Calculations on GeH4 on the bare tungsten (110) surface (coverage 0.88 per nm², reacted: split into GeH (on W) and 3 × H (on W), 3 Ge-H bonds opened) with r2SCAN+rVV10 yield a shortest bond from adsorbate Ge to surface W of 2.50 Å and a shortest bond from adsorbate H to surface W of 1.92 Å.